First-principles data

Ir1 Si2 in P$\bar{6}$2m, no. 189, at the lattice parameters of IrGa$_2$
functional: r²SCAN
electronic DOS in a window of about ±0.2 eV centered on the Fermi energy: 0.582 states/eV per atom

ZrAuCd2 in P4/mmm
functional: PET-OMat-S (machine-learned potential)
G$_{VRH}$: 23.05 GPa
Young's modulus (Voigt–Reuss–Hill average): 63.95 GPa
c$_{11}$: 109.1 GPa
c$_{12}$: 103.3 GPa
c$_{13}$: 76.23 GPa
c$_{33}$: 122.1 GPa

Ni3 Ti5 in P4/mmm, no. 123
functional: r²SCAN
bulk modulus B$_0$: 152 GPa

Sr2Ru4Ge2AsP in Amm2
functional: HSE
lowest q = 0 optical phonon frequency ν$_{opt}$ (minus sign if imaginary): 112.3 1/cm

SrPd2Au4 in I4/mmm
functional: LDA
electronic DOS in a window of about ±0.2 eV centered on the Fermi energy: 0.382 states/eV per atom

As2 Ga3 P1 in I4/mmm, no. 139
functional: MACE-MPA-0 (machine-learned potential)
E$_{form}$: -0.06 eV per atom

Ca2 Cd1 F2 Se2 in P$\bar{4}$m2, no. 115
functional: HSE
calculated bandgap: 2.96 eV

Cr8 Hf1 Ta3 in P$\bar{4}$m2, no. 115
functional: HSE
electronic DOS in a window of about ±0.4 eV centered on the Fermi energy: 0.485 states/eV per atom
G$_{VRH}$: 82.70 GPa
Young's modulus (Voigt–Reuss–Hill average): 224.3 GPa
c$_{11}$: 382.7 GPa
c$_{12}$: 172.7 GPa
c$_{13}$: 223.2 GPa

Al1 Ga5 In1 Sb7 in R3m, no. 160
functional: GGA-PBEsol
G$_{VRH}$: 28.11 GPa
Young's modulus (Voigt–Reuss–Hill average): 71.00 GPa
c$_{11}$: 90.97 GPa
c$_{12}$: 31.06 GPa
c$_{13}$: 26.57 GPa
c$_{33}$: 99.07 GPa

Hf1 S3 Se3 V2 in P3m1, no. 156, at the lattice parameters of HfSn$_2$S$_3$Se$_3$
functional: rVV10
electronic DOS in a window of about ±0.2 eV centered on the Fermi energy: 0.822 states/eV per atom
spin polarisation in the vicinity of the Fermi level: 85.98 %
maximum local spin moment: 1.412 Bohr magnetons

Al4 Ga1 N2 P3 in I$\bar{4}$m2, no. 119, -3.6% biaxial strain parallel to (001)
functional: r²SCAN
lowest q = 0 optical phonon frequency ν$_{opt}$ (minus sign if imaginary): 88.12 1/cm

La1 Ru1 Zn1 in P$\bar{6}$m2, no. 187
functional: r²SCAN
E$_{form}$: -0.19 eV per atom